Simulation summary

When monoclinic Hf2PtN2Br4 [C2/m] is calculated with r²SCAN+rVV10, the net magnetic moment is 0.00 μB per atom.
We ran linear response in PBEsol on rhombohedral Al4ZrCa [R-3m] and found that its electron-phonon coupling λ is 0.32.
We ran r2SCAN on hexagonal ScTlS2 [P63/mmc] and found that its electronic permittivity is 8.03.
We ran r²SCAN+rVV10 on monoclinic ZrRbS2F [P21/m] and found that its net magnetic moment is 0.00 μB per atom.
We ran r2SCAN on tetragonal Ti3ZrAs2 [P4/mmm] and found that its density is 6.31 g/cm³, its energy above competing phases is 20 meV/atom, its cohesive energy is 5.25 eV/atom and its states at Fermi level is 0.50 per eV per atom.
We ran LDA on BaTi3S6 [R-3] and found that its net magnetic moment is 0.00 μB per atom.
We ran r2SCAN on monoclinic Na3ScB2O6 [P21/c] and found that its net magnetic moment is 0.00 μB per atom.
When orthorhombic Ti3N3ICl2 [Pmmm] is calculated with optB86b-vdW, the density is 4.00 g/cm³ and the states at Fermi level is 0.175 per eV per atom.
We ran HSE06 on double perovskite ZnSr2TeO6 [I4/m] and found that its net magnetic moment is 0.00 μB per atom.
We ran r²SCAN+rVV10 on hexagonal Hf3N2S [P63/mmc] and found that its formation energy is -1.81 eV per atom.
When tetragonal Pd2CaAs2 [I4/mmm] is calculated with r2SCAN, the phonon-limited resistivity at 300 K along the best direction in r2SCAN is 16.42 μΩ cm, the ratio of the highest to the lowest resistivity by direction in r2SCAN is 2.35, the phonon-limited resistivity at 77 K by Ziman's formula in r2SCAN is 5.52 μΩ cm, the rise of the phonon-limited resistivity with temperature at 300 K in r2SCAN is 0.35 % per K, the Drude lifetime of the electrons at 300 K is 7.5 fs and the plasma energy in r2SCAN is 4.96 eV.
We ran PBEsol on monoclinic TaCuN2 [P21/m] and found that its net magnetic moment is 0.00 μB per atom.